Computed values

tetragonal F₆KMgSc (space group P4mm, no. 99) | r2SCAN meta-GGA | net magnetic moment μ: 0.0 Bohr magnetons per atom
cubic BeNi₂Si (space group Fm-3m, no. 225) | r2SCAN meta-GGA | volume per atom: 10 Å³/atom
ScBC (space group P63/mmc) | DFT (PBE) | rigidity modulus: 213 GPa | Young's modulus: 485 GPa
cubic InPbPd₆ (space group Fm-3m, no. 225) | r2SCAN meta-GGA | formation energy: -0.4 eV per atom